Relaxed structures from a DFT study of interstitial O near the interface of HfO2 on Si(001)

They can include metastable forms and reference structures, such as a clean host or a free molecule. Learned potentials proposed many of the starting structures, and made any amorphous part.

A periodic cell (H4Hf39O91Si104), relaxed in HSE06:
238
Lattice="10.8885 0 0 0 10.8885 0 -0.3885 -0.5417 31.6355" pbc="T T T"
O 1.303 9.377 0.179
O 1.177 4.191 0.283
Si 7.609 8.411 0.389
Si 0.136 10.51 0.392
Si 5.347 10.737 0.435
Si 2.382 3.111 0.54
Si 10.85 5.225 0.647
Si 5.804 4.982 0.724
Si 2.365 8.251 0.705
Si 7.425 3.199 0.765
Si 1.204 1.363 1.65
Si 9.297 9.51 1.685
Si 6.511 1.358 1.864
Si 3.954 4.119 1.938
Si 9.285 4.065 1.927
Si 6.643 6.822 1.878
Si 3.903 9.536 1.882
Si 1.114 6.774 1.977
Si 7.991 0 3.118
Si 2.531 0.091 3.132
Si 10.708 2.636 3.14
Si 5.244 8.142 3.229
Si 10.592 8.188 3.185
Si 5.195 2.678 3.3
Si 2.565 5.464 3.271
Si 7.995 5.502 3.268
Si 1.114 9.625 4.436
Si 9.328 1.343 4.533
Si 1.177 4.038 4.532
Si 6.63 9.531 4.522
Si 3.846 1.335 4.637
Si 6.6 4.095 4.579
Si 3.87 6.828 4.631
Si 9.313 6.842 4.612
Si 2.464 8.292 5.802
Si 5.261 -0.041 5.927
Si 10.671 0.003 5.907
Si 7.984 2.714 5.91
Si 10.677 5.42 5.857
Si 7.944 8.189 5.941
Si 2.507 2.711 5.97
Si 5.237 5.434 5.97
Si 0.969 7.026 7.073
Si 1.156 1.328 7.291
Si 6.638 1.324 7.282
Si 3.964 3.98 7.338
Si 9.369 4.06 7.269
Si 6.625 6.793 7.296
Si 3.881 9.482 7.271
Si 9.275 9.578 7.288
O 1.989 6.319 8.103
Si 2.546 -0.032 8.616
Si 8.01 5.42 8.613
Si 10.599 8.223 8.627
Si 7.958 -0.004 8.687
Si 5.315 2.637 8.685
Si 10.722 2.698 8.652
Si 5.237 8.103 8.654
Si 2.798 5.202 8.94
Si 3.901 1.279 10.018
Si 9.385 1.33 10.016
Si 6.696 4.051 9.99
Si 9.369 6.739 10.003
Si 1.223 9.462 9.963
Si 6.602 9.46 10.017
Si 1.209 3.941 10.116
Si 4.073 6.719 10.17
Si -0.102 -0.044 11.331
Si 5.24 -0.075 11.388
Si 8.051 2.721 11.356
Si -0.14 5.39 11.395
Si 2.581 8.104 11.356
Si 7.963 8.057 11.356
Si 2.575 2.593 11.451
Si 5.416 5.345 11.472
Si 6.597 1.4 12.622
Si 9.371 9.467 12.576
Si 3.966 3.992 12.744
Si 1.259 6.743 12.725
Si 1.213 1.259 12.824
Si 9.394 4.041 12.795
Si 3.89 9.445 12.788
Si 6.699 6.705 12.86
Si 8.003 0.015 13.797
Si 10.705 8.121 13.952
Si 5.297 2.659 14.144
Si 2.664 5.383 14.088
Si 5.24 8.051 14.139
Si 2.564 -0.083 14.213
Si -0.102 2.697 14.164
Si 8.05 5.339 14.239
Si 6.698 9.568 15.146
Si 9.258 1.289 15.286
Si 9.506 6.747 15.427
Si 1.133 9.376 15.436
Si 1.332 4.065 15.509
Si 3.983 1.271 15.565
Si 6.62 3.994 15.609
Si 3.944 6.687 15.625
Si 8.131 8.322 16.43
Si 10.34 10.573 16.554
Si 5.572 -0.04 16.746
Si 0.367 5.836 16.719
Si 2.01 7.577 16.651
Si 7.705 2.259 16.772
Si 2.93 2.937 16.88
Si 5.159 5.175 17.097
O 9.187 9.47 17.196
O 6.66 1.079 17.311
O 6.993 7.641 17.325
O 4.047 3.991 17.552
O 10.597 0.405 18.012
H 8.413 2.791 17.96
H 2.209 8.013 18.05
O 5.017 9.88 17.964
O -0.007 5.391 18.223
O 2.352 2.302 18.267
O 5.739 5.74 18.52
Hf 5.983 7.989 19.026
Hf 9.23 10.224 19.302
O 7.723 8.97 19.407
Hf 1.001 1.389 19.452
O 1.683 10.292 19.537
O 3.918 7.889 19.575
Hf 3.688 9.997 19.71
O 10.578 2.827 19.783
O 8.089 0.886 19.891
O 4.338 1.058 19.942
O 8.587 6.137 19.854
Hf 10.12 4.846 19.966
O 5.976 3.005 20.051
Hf 3.947 3.166 20.218
O 10.113 8.744 20.304
O 2.491 4.559 20.488
Hf 6.836 4.947 20.453
O 5.495 9.725 20.625
O 8.511 3.766 20.653
O 6.525 7.112 20.732
O 10.494 0.372 20.769
Hf 6.252 0.89 20.783
O 2.095 1.974 21.057
O 4.821 5.056 21.056
Hf 3.344 6.617 21.136
Hf 8.384 7.842 21.166
Hf 9.217 2 21.378
O 0.35 5.276 21.541
Hf 0.86 9.578 21.471
O 1.523 7.645 21.573
O 2.949 10.071 21.63
O 7.624 9.893 21.887
O 7.321 1.927 22.195
O 4.041 2.887 22.245
Hf 1.667 3.812 22.283
O 4.428 7.669 22.323
O 9.144 6.355 22.419
O 6.904 4.938 22.501
O 5.242 0.472 22.646
O -0.215 2.822 22.552
Hf 3.195 0.868 22.739
O 10.193 8.74 22.847
Hf 5.704 9.114 22.754
O 3.04 5.445 22.93
Hf 0.164 6.77 22.996
Hf 5.016 4.538 23.224
O 7.422 7.964 23.237
O 1.085 -0.24 23.257
O 9.247 0.763 23.39
O 2.042 2.261 23.674
Hf 8.624 9.76 23.709
Hf 7.844 6.013 24.019
Hf 0.216 1.485 24.084
Hf 6.77 1.491 24.101
O 0.872 5.052 24.059
O 1.636 7.738 24.341
O 5.959 3.244 24.413
O 6.684 10.359 24.421
O 3.31 -0.252 24.489
O 5.744 5.996 24.514
O 9.939 6.657 24.837
O 4.981 8.593 24.755
Hf 2.617 6.006 24.945
O 3.67 4.262 25.085
O 8.554 4.425 25.22
Hf 1.663 9.589 25.258
O 0.252 2.866 25.538
O 5.133 1.33 25.602
O 8.867 9.618 25.7
O 0.74 0.413 25.789
O 7.989 1.52 25.762
Hf 10.524 4.811 25.768
O 7.662 7.051 25.839
Hf 4.786 10.272 25.895
Hf 5.687 7.257 26.098
Hf 4.397 3.008 26.388
O 1.42 5.675 26.544
O 3.666 6.844 26.482
Hf 9.422 7.78 26.564
O 0.353 8.726 26.724
O 3.056 9.5 26.781
Hf 7.816 3.292 26.859
O 5.954 4.183 26.902
O 6.23 9.193 27.048
Hf 8.027 -0.131 27.309
O 2.526 2.703 27.334
Hf 0.497 1.836 27.355
O 9.793 3.399 27.358
O 9.907 6.001 27.508
O 4.512 0.313 27.943
O 9.836 0.505 27.854
O 7.121 1.7 28.026
Hf 2.35 6.676 28.113
O 6.121 6.732 28.115
O 8.917 8.912 28.206
O 1.444 0.229 28.549
O 7.835 4.327 28.74
O 3.69 5.291 28.666
Hf -0.061 9.733 28.685
O 4.745 2.946 28.762
Hf 3.127 9.94 28.799
Hf 5.864 4.884 28.883
Hf 10.112 4.64 29.019
O 1.648 8.471 28.989
O 0.55 2.99 29.08
Hf 2.522 3.63 29.148
O 6.944 -0.447 29.18
O 1.221 5.376 29.178
O 4.375 8.45 29.243
Hf 6.352 8.485 29.171
Hf 5.653 1.164 29.271
O 7.461 7.383 30.504
O 10.208 10.261 30.507
O 4.436 -0.007 30.652
O 2.768 2.47 30.755
O 5.352 4.839 30.796
H 7.246 2.309 30.923
O 9.773 5.148 30.905
H 2.628 7.029 31.189
O 6.072 9.05 31.597

A periodic cell (H4Hf39O91Si104, charge +1, net moment 1 μB), relaxed in HSE06:
238
Lattice="10.8885 0 0 0 10.8885 0 -0.3885 -0.5417 31.6355" pbc="T T T"
O 1.299 9.386 0.185
O 1.17 4.198 0.294
Si 7.608 8.421 0.392
Si 0.131 10.517 0.39
Si 5.346 10.749 0.436
Si 2.377 3.12 0.54
Si 10.842 5.233 0.645
Si 5.801 4.99 0.723
Si 2.363 8.259 0.702
Si 7.423 3.208 0.765
Si 1.198 1.372 1.649
Si 9.293 9.52 1.687
Si 6.507 1.37 1.865
Si 3.95 4.129 1.938
Si 9.278 4.076 1.929
Si 6.638 6.832 1.878
Si 3.898 9.546 1.879
Si 1.108 6.784 1.973
Si 7.985 0.012 3.116
Si 2.525 0.101 3.128
Si 10.703 2.646 3.138
Si 5.237 8.152 3.226
Si 10.588 8.198 3.183
Si 5.19 2.689 3.3
Si 2.557 5.474 3.267
Si 7.989 5.514 3.268
Si 1.112 9.63 4.431
Si 9.325 1.352 4.528
Si 1.173 4.045 4.527
Si 6.625 9.54 4.516
Si 3.842 1.342 4.631
Si 6.597 4.104 4.576
Si 3.866 6.835 4.625
Si 9.312 6.851 4.61
Si 2.458 8.299 5.801
Si 5.254 -0.032 5.923
Si 10.664 0.012 5.903
Si 7.98 2.723 5.908
Si 10.673 5.428 5.855
Si 7.937 8.199 5.936
Si 2.501 2.72 5.965
Si 5.231 5.443 5.966
Si 0.967 7.028 7.07
Si 1.156 1.331 7.28
Si 6.635 1.329 7.274
Si 3.961 3.985 7.329
Si 9.369 4.064 7.263
Si 6.624 6.797 7.287
Si 3.88 9.484 7.263
Si 9.269 9.585 7.279
O 1.973 6.328 8.12
Si 2.54 -0.028 8.614
Si 10.719 2.704 8.649
Si 8.006 5.426 8.611
Si 10.591 8.231 8.619
Si 7.952 0.004 8.685
Si 5.31 2.643 8.681
Si 5.234 8.108 8.651
Si 2.795 5.206 8.935
Si 3.902 1.28 10.006
Si 9.386 1.331 10.006
Si 6.694 4.051 9.98
Si 9.371 6.742 9.992
Si 1.219 9.461 9.952
Si 6.603 9.461 10.008
Si 1.212 3.938 10.11
Si 4.076 6.718 10.161
Si -0.104 -0.042 11.329
Si 2.577 8.105 11.348
Si 5.236 -0.073 11.387
Si 8.049 2.724 11.354
Si 10.745 5.392 11.393
Si 7.963 8.061 11.356
Si 2.575 2.592 11.453
Si 5.415 5.348 11.471
Si 6.6 1.396 12.611
Si 9.38 9.46 12.569
Si 3.973 3.986 12.735
Si 1.266 6.736 12.714
Si 1.215 1.253 12.818
Si 9.396 4.04 12.786
Si 3.889 9.441 12.775
Si 6.706 6.703 12.854
Si 8.008 0.011 13.807
Si 10.711 8.117 13.957
Si 5.305 2.658 14.147
Si 2.668 5.379 14.091
Si 5.237 8.049 14.137
Si 2.563 -0.09 14.213
Si -0.104 2.693 14.16
Si 8.049 5.336 14.243
Si 6.686 9.569 15.135
Si 9.261 1.292 15.289
Si 9.504 6.745 15.42
Si 1.136 9.372 15.439
Si 3.984 1.27 15.546
Si 1.324 4.063 15.493
Si 6.623 3.993 15.61
Si 3.945 6.687 15.62
Si 8.121 8.325 16.443
Si 10.339 10.571 16.561
Si 0.367 5.837 16.728
Si 2.016 7.577 16.657
Si 5.568 -0.04 16.755
Si 7.709 2.26 16.783
Si 2.922 2.933 16.876
Si 5.156 5.176 17.1
O 9.18 9.469 17.184
O 6.66 1.077 17.299
O 6.978 7.641 17.316
O 4.037 3.993 17.52
O 10.594 0.397 18.014
H 8.413 2.784 17.974
O 5.009 9.879 17.954
H 2.229 8.006 18.054
O 2.336 2.281 18.239
O -0.004 5.38 18.221
O 5.73 5.738 18.518
Hf 5.98 7.982 19.046
Hf 9.232 10.221 19.313
O 7.729 8.96 19.398
Hf 1.006 1.387 19.463
O 1.682 10.286 19.535
O 3.918 7.883 19.574
Hf 3.685 9.994 19.718
O 10.579 2.822 19.781
O 8.588 6.127 19.848
O 8.092 0.884 19.887
O 4.349 1.051 19.937
O 5.988 3.003 20.047
Hf 10.121 4.839 19.976
Hf 3.965 3.159 20.256
O 10.118 8.737 20.303
O 2.5 4.549 20.494
Hf 6.845 4.935 20.47
O 5.502 9.708 20.613
O 8.52 3.761 20.671
O 6.531 7.102 20.736
O 10.496 0.366 20.77
Hf 6.259 0.869 20.789
O 2.108 1.97 21.058
O 4.828 5.046 21.069
Hf 3.345 6.608 21.144
Hf 8.392 7.838 21.17
Hf 9.218 1.991 21.39
O 0.356 5.273 21.542
Hf 0.862 9.57 21.476
O 1.528 7.639 21.576
O 2.952 10.064 21.63
O 7.63 9.891 21.879
O 7.318 1.916 22.198
O 4.061 2.869 22.265
Hf 1.665 3.81 22.291
O 4.431 7.663 22.324
O 9.147 6.349 22.415
O 6.912 4.929 22.51
O 5.242 0.449 22.645
O -0.211 2.818 22.552
Hf 3.195 0.854 22.754
O 10.195 8.736 22.844
Hf 5.707 9.105 22.762
O 3.044 5.438 22.934
Hf 0.166 6.767 23
Hf 5.024 4.534 23.241
O 7.43 7.963 23.235
O 1.091 -0.242 23.256
O 9.253 0.76 23.384
O 2.044 2.257 23.676
Hf 8.627 9.758 23.711
Hf 7.851 6.012 24.023
Hf 0.219 1.48 24.09
Hf 6.769 1.488 24.107
O 0.873 5.047 24.059
O 1.636 7.733 24.344
O 5.975 3.247 24.429
O 6.692 10.354 24.423
O 3.308 -0.263 24.495
O 5.749 5.997 24.516
O 9.939 6.654 24.837
O 4.985 8.591 24.755
Hf 2.619 6.001 24.949
O 3.676 4.258 25.087
O 8.557 4.424 25.219
Hf 1.662 9.58 25.267
O 0.254 2.862 25.541
O 5.126 1.326 25.592
O 8.878 9.617 25.699
O 0.74 0.406 25.791
O 7.993 1.516 25.759
Hf 10.525 4.806 25.769
O 7.663 7.051 25.84
Hf 4.787 10.268 25.899
Hf 5.688 7.254 26.101
Hf 4.396 3.002 26.394
O 1.419 5.669 26.545
O 3.666 6.843 26.483
Hf 9.422 7.777 26.567
O 0.357 8.716 26.735
O 3.059 9.493 26.787
Hf 7.812 3.293 26.854
O 5.95 4.185 26.905
O 6.235 9.192 27.047
Hf 8.03 -0.13 27.305
O 2.525 2.702 27.336
Hf 0.497 1.834 27.359
O 9.79 3.394 27.358
O 9.907 5.996 27.507
O 4.511 0.316 27.939
O 9.837 0.501 27.855
O 7.117 1.701 28.017
Hf 2.341 6.675 28.113
O 6.122 6.734 28.116
O 8.915 8.909 28.207
O 1.443 0.227 28.553
O 7.833 4.327 28.74
O 3.686 5.296 28.67
Hf -0.06 9.731 28.687
O 4.742 2.949 28.765
Hf 3.128 9.939 28.801
Hf 5.861 4.886 28.882
Hf 10.105 4.637 29.018
O 1.653 8.471 28.998
O 0.547 2.99 29.082
Hf 2.52 3.634 29.147
O 6.947 -0.442 29.179
O 1.216 5.375 29.179
Hf 6.363 8.489 29.166
Hf 5.652 1.165 29.266
O 4.39 8.465 29.257
O 7.463 7.392 30.511
O 10.2 10.264 30.508
O 4.437 0.007 30.657
O 2.765 2.479 30.76
O 5.349 4.846 30.798
H 7.255 2.317 30.928
O 9.764 5.151 30.905
H 2.628 7.035 31.189
O 6.076 9.064 31.615

A periodic cell (H8Hf78O181Si208), relaxed in HSE06:
475
Lattice="10.8885 10.8885 0 -10.8885 10.8885 0 -0.3885 -0.5417 31.6355" pbc="T T T"
O 1.325 9.373 0.183
O 1.32 20.249 0.178
O 1.174 4.144 0.305
O 1.19 15.074 0.286
Si -3.271 8.403 0.387
Si 7.633 8.402 0.399
Si 0.151 10.5 0.392
Si -5.536 10.731 0.439
Si 5.371 10.731 0.445
Si 0.153 21.379 0.405
Si 2.392 13.991 0.539
Si 2.394 3.08 0.556
Si -0.031 5.194 0.659
Si 2.383 8.242 0.704
Si -5.064 15.87 0.734
Si 5.819 15.856 0.726
Si -0.029 16.104 0.653
Si 2.381 19.124 0.707
Si -3.454 14.084 0.763
Si 7.438 14.076 0.769
Si 1.217 12.242 1.647
Si 1.223 1.321 1.686
Si -1.581 9.503 1.678
Si 9.323 9.49 1.705
Si -1.592 4.042 1.942
Si 3.963 4.114 1.932
Si -4.225 6.807 1.877
Si 6.683 6.811 1.899
Si -6.974 9.521 1.885
Si 3.924 9.522 1.884
Si -4.37 12.242 1.859
Si 6.532 12.234 1.873
Si -1.593 14.943 1.928
Si 3.966 14.991 1.938
Si 1.126 6.761 1.968
Si 1.131 17.649 1.981
Si -2.887 10.884 3.114
Si 8.011 10.873 3.131
Si 2.546 10.971 3.13
Si -0.17 13.516 3.138
Si -0.165 2.611 3.159
Si -5.625 8.134 3.226
Si 5.268 8.131 3.241
Si -0.284 8.18 3.178
Si -8.351 10.916 3.187
Si -0.269 19.052 3.215
Si -2.875 5.49 3.276
Si 2.575 5.455 3.272
Si -5.686 13.563 3.296
Si 5.213 13.555 3.304
Si 2.581 16.337 3.277
Si -2.853 16.377 3.301
Si 1.119 9.624 4.426
Si 1.189 4.029 4.534
Si -4.245 9.529 4.516
Si 6.659 9.515 4.536
Si -1.554 12.227 4.529
Si 1.187 14.911 4.53
Si 1.152 20.417 4.527
Si -1.557 6.838 4.616
Si 3.879 6.824 4.632
Si -7.032 12.22 4.636
Si 3.867 12.209 4.638
Si 9.355 12.196 4.553
Si -4.284 14.978 4.578
Si 6.627 14.961 4.581
Si 3.905 17.7 4.627
Si -1.515 17.699 4.663
Si 2.465 8.293 5.794
Si -0.195 5.412 5.867
Si -2.935 8.189 5.938
Si 5.278 10.833 5.931
Si -5.611 10.856 5.919
Si -0.212 10.889 5.905
Si 10.696 10.851 5.936
Si -2.903 13.599 5.905
Si 8.004 13.579 5.916
Si -0.135 16.289 5.93
Si 2.513 19.061 5.926
Si 2.514 2.704 5.974
Si 5.244 5.429 5.973
Si 7.977 8.169 5.957
Si 2.517 13.591 5.956
Si 5.263 16.308 5.955
Si 0.98 7.028 7.075
Si 1.162 1.324 7.297
Si 3.964 3.98 7.336
Si -1.517 4.058 7.269
Si -4.263 6.798 7.287
Si 6.63 6.788 7.299
Si -6.979 9.5 7.274
Si 3.882 9.478 7.268
Si 9.347 9.501 7.32
Si -1.611 9.58 7.283
Si -4.247 12.219 7.281
Si 1.156 12.222 7.284
Si 6.635 12.213 7.285
Si -1.522 14.939 7.267
Si 3.898 14.944 7.312
Si 1.201 17.66 7.306
O 2.04 6.372 8.103
Si -2.882 5.425 8.606
Si -5.637 8.133 8.645
Si -0.291 8.223 8.619
Si -8.336 10.858 8.625
Si 2.542 10.859 8.61
Si -0.181 13.586 8.647
Si -2.872 16.309 8.619
Si -0.168 2.699 8.653
Si 5.236 8.101 8.655
Si -2.927 10.892 8.681
Si 7.984 10.857 8.679
Si -5.572 13.531 8.684
Si 5.271 13.568 8.653
Si 2.555 16.306 8.687
Si -0.179 19.013 8.664
Si 2.801 5.213 8.932
Si -1.527 1.347 10.01
Si -4.233 4.074 9.965
Si -1.528 6.75 9.993
Si -6.955 6.772 10.036
Si -9.675 9.493 9.987
Si -4.281 9.479 10.016
Si 1.216 9.467 9.954
Si 6.591 9.475 10.01
Si -6.987 12.181 10.017
Si -1.511 12.222 10.016
Si 3.884 12.199 9.996
Si -4.196 14.945 9.989
Si 1.18 14.926 10.029
Si -1.531 17.636 10.023
Si 1.204 3.958 10.104
Si 4.074 6.717 10.174
Si -0.129 -0.016 11.336
Si -2.873 2.745 11.337
Si -2.931 8.071 11.346
Si 2.575 8.11 11.349
Si -0.111 10.848 11.324
Si 2.57 2.61 11.446
Si -5.584 5.387 11.371
Si -0.15 5.402 11.388
Si -8.326 8.144 11.366
Si 7.949 8.079 11.358
Si -5.651 10.828 11.389
Si 5.223 10.84 11.37
Si -2.845 13.616 11.358
Si 2.543 13.552 11.383
Si -0.164 16.289 11.404
Si -5.473 16.236 11.479
Si -1.524 9.473 12.573
Si 9.358 9.483 12.579
Si -4.297 12.298 12.625
Si 6.581 12.304 12.611
Si 3.962 3.998 12.744
Si 1.253 6.75 12.717
Si 3.937 14.905 12.708
Si 1.246 17.646 12.719
Si 1.2 1.28 12.819
Si -1.518 4.055 12.774
Si -4.256 6.716 12.79
Si -7.002 9.468 12.792
Si 3.881 9.465 12.77
Si 1.202 12.191 12.778
Si -1.507 14.935 12.8
Si 6.692 6.719 12.861
Si -2.89 10.91 13.798
Si 7.987 10.922 13.796
Si -0.19 8.13 13.944
Si -0.194 19.024 13.952
Si 2.655 5.389 14.087
Si -5.658 8.066 14.132
Si 5.227 8.071 14.132
Si -5.598 13.555 14.147
Si 5.272 13.571 14.116
Si 2.649 16.284 14.083
Si -0.124 2.715 14.155
Si -2.885 5.359 14.191
Si -8.338 10.826 14.211
Si 2.55 10.84 14.18
Si -0.113 13.593 14.161
Si -2.847 16.241 14.243
Si -4.205 9.579 15.142
Si 6.68 9.585 15.142
Si -1.644 1.31 15.284
Si -1.638 12.19 15.285
Si -1.416 6.756 15.393
Si -9.767 9.395 15.431
Si 1.124 9.403 15.413
Si -1.395 17.651 15.426
Si 1.311 4.077 15.503
Si 3.966 12.18 15.542
Si 1.314 14.968 15.505
Si -4.292 4.013 15.58
Si -6.956 6.701 15.616
Si 3.931 6.704 15.618
Si -6.917 12.172 15.564
Si -4.278 14.896 15.607
Si -2.77 8.334 16.424
Si 8.115 8.34 16.427
Si 1.991 7.599 16.633
Si -0.558 10.583 16.55
Si 10.326 10.59 16.552
Si 2.002 18.485 16.646
Si 0.336 5.851 16.7
Si -5.327 10.858 16.745
Si 5.554 10.868 16.737
Si 0.355 16.74 16.719
Si -3.194 13.159 16.771
Si 7.682 13.171 16.758
Si 2.915 2.951 16.879
Si 2.916 13.838 16.874
Si 5.147 5.189 17.096
Si 5.146 16.075 17.09
O -1.707 9.475 17.191
O 9.173 9.487 17.193
O -3.896 7.645 17.327
O 6.983 7.654 17.325
O -4.238 11.977 17.307
O 6.636 11.994 17.3
O 4.033 4.006 17.548
O 4.037 14.888 17.546
H -2.512 2.829 17.949
O -0.296 0.411 18.013
H 2.19 8.029 18.034
O -5.877 9.887 17.963
O 5.002 9.9 17.957
O -0.295 11.295 18.012
H -2.489 13.689 17.962
H 2.209 18.922 18.043
O -0.029 5.407 18.207
O -0.014 16.292 18.223
O 2.345 2.31 18.266
O 2.345 13.194 18.26
O -5.158 5.745 18.514
O 5.729 5.75 18.519
Hf -4.91 7.993 19.025
Hf 5.977 7.996 19.029
Hf -1.661 10.226 19.301
Hf 9.227 10.227 19.302
O -3.169 8.975 19.408
O 7.721 8.973 19.408
Hf 0.998 1.393 19.452
O -9.209 10.297 19.539
O 1.678 10.297 19.537
Hf 0.997 12.282 19.45
O -6.975 7.893 19.576
O 3.911 7.895 19.573
Hf -7.204 10.001 19.71
Hf 3.683 10.003 19.706
O -0.312 2.834 19.78
O -0.314 13.72 19.782
O -2.305 6.142 19.856
O -2.802 11.777 19.89
O 8.085 11.777 19.886
O -6.554 11.951 19.943
O 4.332 11.953 19.945
O -2.306 17.028 19.856
Hf -0.771 4.853 19.958
O 5.972 13.898 20.05
Hf -0.772 15.739 19.967
O -4.915 13.899 20.051
Hf -6.944 14.058 20.221
Hf 3.943 14.06 20.219
O -0.779 8.748 20.306
O -0.779 19.637 20.308
O 2.488 4.564 20.489
Hf -4.056 4.951 20.451
O 2.487 15.453 20.489
Hf -4.056 15.838 20.455
O -2.38 3.771 20.646
O -5.397 9.729 20.625
O 5.493 9.729 20.619
O -4.368 7.115 20.73
O 6.521 7.116 20.732
O -2.38 14.658 20.655
O -0.398 0.377 20.769
O -0.397 11.265 20.768
Hf -4.639 11.78 20.785
Hf 6.248 11.784 20.78
O 4.818 5.06 21.058
Hf 3.341 6.621 21.136
O -8.796 12.868 21.057
O 2.091 12.869 21.056
O 4.818 15.948 21.056
Hf 3.341 17.508 21.137
Hf -2.509 7.846 21.166
Hf -2.508 18.734 21.167
Hf -1.675 2.007 21.374
Hf -1.675 12.892 21.378
O 0.344 5.279 21.538
Hf -10.032 9.581 21.473
Hf 0.857 9.582 21.471
O 0.346 16.167 21.543
O 1.521 7.649 21.574
O -7.942 10.075 21.631
O 2.947 10.076 21.629
O 1.521 18.537 21.577
O -3.269 9.897 21.89
O 7.622 9.893 21.889
O -3.57 12.818 22.196
O 7.319 12.82 22.191
O -6.849 13.778 22.247
O 4.04 13.778 22.245
Hf 1.661 3.816 22.282
O -6.463 7.672 22.325
O 4.425 7.674 22.322
Hf 1.663 14.704 22.283
O -1.747 6.36 22.421
O -1.747 17.248 22.422
O -3.985 4.943 22.498
O -3.987 15.831 22.502
O -0.221 2.825 22.552
O -5.65 11.363 22.648
O 5.242 11.362 22.644
O -0.218 13.712 22.553
Hf -7.697 11.759 22.741
Hf 3.195 11.759 22.738
O -0.697 8.744 22.849
Hf -5.188 9.117 22.757
Hf 5.701 9.117 22.755
O 3.038 5.448 22.931
O 3.038 16.335 22.932
O -0.695 19.633 22.853
Hf 0.161 6.773 22.996
Hf 0.162 17.661 22.999
O -3.47 7.967 23.238
O 7.419 7.966 23.24
Hf -5.874 15.429 23.226
Hf 5.016 15.429 23.224
O -9.805 10.654 23.257
O 1.085 10.651 23.258
O -1.644 11.652 23.392
O 9.24 11.653 23.393
O 2.037 2.265 23.673
Hf -2.267 9.761 23.711
Hf 8.622 9.76 23.712
O 2.04 13.151 23.673
Hf -3.046 6.014 24.019
Hf -3.047 16.903 24.023
Hf 0.212 1.487 24.085
O 0.87 5.054 24.058
Hf -4.119 12.382 24.103
Hf 0.215 12.374 24.085
Hf 6.774 12.382 24.099
O 0.869 15.942 24.061
O 1.637 7.739 24.343
O 1.636 18.627 24.345
O -4.208 10.361 24.425
O 6.679 10.361 24.424
O -4.929 14.135 24.413
O 5.965 14.135 24.406
O -5.145 5.998 24.514
O 5.742 5.997 24.519
O -7.581 10.639 24.491
O 3.313 10.639 24.487
O -0.95 6.657 24.839
O -5.91 8.595 24.757
O 4.981 8.592 24.757
O -0.951 17.546 24.841
Hf 2.616 6.006 24.946
Hf 2.616 16.893 24.948
O 3.668 4.261 25.086
O 3.673 15.15 25.086
O -2.334 4.425 25.22
O -2.336 15.314 25.224
Hf -9.227 9.589 25.262
Hf 1.666 9.59 25.256
O 0.253 2.866 25.54
O 0.25 13.754 25.54
O -5.758 12.222 25.605
O 5.134 12.224 25.601
O -2.024 9.618 25.701
O 8.864 9.618 25.703
Hf -0.366 4.81 25.769
O -3.227 7.052 25.839
O -10.153 11.301 25.789
O 0.743 11.302 25.789
O -2.901 12.409 25.765
O 7.99 12.408 25.763
Hf -0.366 15.7 25.771
O -3.229 17.94 25.843
Hf -6.103 10.274 25.897
Hf 4.792 10.274 25.893
Hf -5.202 7.258 26.099
Hf 5.686 7.259 26.105
Hf -6.495 13.898 26.392
Hf 4.395 13.896 26.393
O 1.419 5.669 26.545
O -7.223 6.843 26.484
O 3.665 6.839 26.488
O 1.42 16.562 26.547
Hf -1.466 7.779 26.566
Hf -1.468 18.669 26.568
O 0.353 8.726 26.722
O 0.351 19.615 26.728
O -7.832 9.501 26.783
O 3.063 9.499 26.779
Hf -3.074 3.291 26.859
O -4.934 4.182 26.902
Hf -3.074 14.18 26.863
O -4.937 15.068 26.909
O -4.66 9.192 27.05
O 6.232 9.194 27.051
O 2.527 2.7 27.343
Hf -2.86 10.755 27.312
Hf 8.027 10.758 27.312
O 2.525 13.592 27.336
Hf 0.497 1.833 27.357
O -1.095 3.395 27.359
Hf 0.499 12.724 27.357
O -1.095 14.286 27.361
O -0.98 5.999 27.511
O -0.982 16.889 27.511
O -1.052 0.502 27.861
O -6.376 11.201 27.946
O 4.514 11.203 27.944
O -1.05 11.392 27.856
O -3.766 12.586 28.03
O 7.124 12.59 28.028
O -4.768 6.731 28.115
Hf 2.344 6.663 28.117
O 6.121 6.733 28.123
Hf 2.351 17.564 28.117
O -1.968 8.911 28.206
O 8.915 8.91 28.212
O 1.449 11.114 28.548
O -9.445 11.115 28.551
O -3.051 4.327 28.74
O 3.688 5.284 28.678
Hf -0.055 9.73 28.681
O -3.053 15.215 28.743
O 3.692 16.179 28.672
Hf -0.062 20.62 28.694
Hf -7.762 9.938 28.801
Hf 3.133 9.933 28.792
O -6.142 13.833 28.778
O 4.745 13.835 28.759
Hf -5.024 4.883 28.884
Hf -5.025 15.773 28.892
Hf -0.78 4.632 29.022
O -9.241 8.469 28.991
O 1.655 8.463 28.983
Hf -0.776 15.527 29.023
O 0.548 2.983 29.084
O 0.551 13.877 29.083
Hf 2.522 3.619 29.161
O 1.219 5.366 29.185
O -6.516 8.446 29.243
Hf -4.538 8.483 29.173
Hf 6.368 8.485 29.181
O -3.942 10.438 29.182
O 6.95 10.444 29.181
Hf 2.523 14.518 29.151
O 1.222 16.263 29.18
O 4.392 8.464 29.261
Hf -5.234 12.049 29.276
Hf 5.653 12.051 29.275
O -3.423 7.378 30.5
O 7.481 7.381 30.511
O -0.667 10.248 30.507
O 10.219 10.25 30.522
O -6.447 10.875 30.655
O 4.464 10.89 30.668
O -5.524 4.829 30.799
O -8.122 13.336 30.761
O 2.777 13.354 30.753
O -5.518 15.745 30.809
O -1.11 5.114 30.916
H -3.633 13.202 30.92
H 7.263 13.19 30.928
O -1.108 16.027 30.912
H 2.645 7.026 31.183
H 2.646 17.904 31.19
O -4.815 9.039 31.6
O 6.098 9.044 31.61
